Calculated properties

Formula  Symmetry  System  Functional  Remark  Result
aqueous conversion of [Zr(C2H4NO2)2(OH)3]⁻ (pentagonal bipyramidal, singlet, ligand bound by 2 amine N and 2 carboxyl O) to [Zr(C2H4NO2)2(OH)3(H2O)]⁻ (dodecahedral, singlet, ligand bound by 2 amine N and 2 carboxyl O)  -  balanced by liquid water; ligand, in any protonation state: glycinate  r²SCAN-D4/SMD//B3LYP-D4 with no outer waters  not checked against measurements  standard Gibbs energy change (ΔG°, 25 °C) 28.4 kJ mol⁻¹
NbP  No. 109  freestanding 1.09-nm-thick (112)-oriented thin film, asymmetric slab of 10 atomic layers, ordered F adlayer of 3.4 atoms/nm² on the Nb-terminated top surface, T = 300 K, transport along [11̄0]  r2SCAN  not checked against measurements; magnetic here, unlike the bulk, perhaps spuriously; functionals differ widely on its moments  ballistic Landauer conductance per unit width at μ − E_F = -0.2 eV 1.46 G₀/nm; ballistic Landauer conductance per unit width at μ − E_F = -0.1 eV 1.94 G₀/nm; ballistic Landauer conductance per unit width at μ − E_F = +0.1 eV 2.86 G₀/nm; ballistic Landauer conductance per unit width at μ − E_F = +0.2 eV 3.38 G₀/nm
interstitial H in the near-interface region of the HfO₂/In-terminated InAs(001) system  -  2.1 Å into the InAs from interface 1, the upper cation-terminated (001) face of InAs against HfO2, bonded to 1 As at charge +1, bonded to 1 In at charge -1  TASK  one site in one model; shallow levels aren't counted  stable charge state q for E_F anywhere in the InAs band gap 1 e
HF-modified AlN(0001) (2.0 HF adsorbed per nm², top Al initially 75% OH-capped and 25% H₂O-capped)  -  1.00 nm^2 surface supercell  r²SCAN+rVV10  a rebuilt layer, which a real surface needn't reach; the polar slab has an unscreened field; the starting surface has a lower form  total number of ruptured back bonds in the cell 3
gaseous Ph  -  name: phenyl radical  G0W0@ωB97X-D3(BJ)//ωB97X-D3(BJ)  not checked against measurements  E_B of occupied level 7 (numbered from the HOMO, degenerate levels grouped) 13.8 eV; E_B of occupied level 8 (numbered from the HOMO, degenerate levels grouped) 14.9 eV; E_B of occupied level 9 (numbered from the HOMO, degenerate levels grouped) 15.4 eV; E_B of occupied level 10 (numbered from the HOMO, degenerate levels grouped) 15.7 eV; E_B of occupied level 11 (numbered from the HOMO, degenerate levels grouped) 17.4 eV; E_B of occupied level 12 (numbered from the HOMO, degenerate levels grouped) 19.4 eV
α-Al2O3  R-3c  Ge on Al's site next to Ge on Al's site, in its lowest form at each charge  HSE06  the pair may not be bound; its two charges lie on unlike sites or axes; not checked against measurements  ε(0/2-) − E_v 6.10 eV; pressure coefficient of the (0/-2) charge transition level with respect to the valence band edge 37 meV/GPa; pressure coefficient of E_C − ε(0/-2) 14 meV/GPa
interstitial H near the Si(001)/Si₂N₂O interface  -  8.4 Å into the Si from interface 1, bonded to 2 Si at charge +1 and to 1 Si at charge -1, E_F at the Si VBM, vs. H₂ molecules  r2SCAN  one site in one model; not checked against measurements  defect formation energy in charge state +1 1.02 eV; defect formation energy in charge state 0 1.68 eV; defect formation energy in charge state -1 2.21 eV
uncovered (111) face of copper  -  C atom (bonded to 3 C and As) of intact adsorbed AsH2(tBu), adsorbate coverage of 1.14 per nm²  RPBE ΔSCF on r²SCAN+rVV10 geometries  not checked against measurements; the hole is probably overscreened in this small cell  core-level C 1s binding-energy shift (relative to C bonded to 3 C and As in gaseous AsH2(tBu), after adding the adsorbate-free surface's work function) -0.82 eV
amorphous Ga-Zn oxide (Ga:Zn = 1:1)  -  Ga atom (neighbours O at 1.79, 1.83, 1.89 and 1.99 Å; nearest metal Zn at 2.76 Å; 2.69 Å from the defect) at an O vacancy (charge +2; the missing O was bonded to 2 Ga and 1 Zn; nearest metals Ga at 1.8 Å, Zn at 2.5 Å, Ga at 2.6 Å, Ga at 2.7 Å and Ga at 3.4 Å)  r2SCAN  not checked against measurements; a learned potential made the glass; includes a lasting rearrangement of the glass; without the cell's charged background, about 0.2 eV higher per unit of positive charge; with the core hole its sign may differ  initial-state contribution to the Ga 1s binding energy shift from the average over Ga atoms in the defect-free film 1.02 eV; initial-state gallium 1s core-electron binding energy minus that of the same atom without the defect 0.96 eV
single In adatom on one-layer MoSe₂  -  -  HSE06//r²SCAN+rVV10  the same calculation in r2SCAN+rVV10 missed its lab check on barriers  minimum activation energy for surface diffusion by hopping 0.181 eV
aqueous reaction Si(CH₃)₃-OH + H2O (Si–O cleavage, low-k organosilicate cluster model)  -  in neat water with 3 additional explicit waters, direct route without adduct formation  LC-ωPBE-D3(BJ)/SMD//B3LYP-D4  this method missed its lab check; the change with temperature is unreliable  log10 k (Eyring, per bond, k in s⁻¹, 80 °C, pure water) -11.7; log10 k (Eyring, per bond, k in s⁻¹, 160 °C, pure water) -8.8
the reaction MoCl5* + SiH3* → MoCl4* + SiH3Cl* on Si-terminated Mo5Si3(110)  -  -  r²SCAN+rVV10//rev-vdW-DF2  this method puts whole depositions too far uphill; a bond is so stretched that an adsorbate may be little more than its pieces  reaction energy E_rxn, non-interacting separate adsorbates -0.31 eV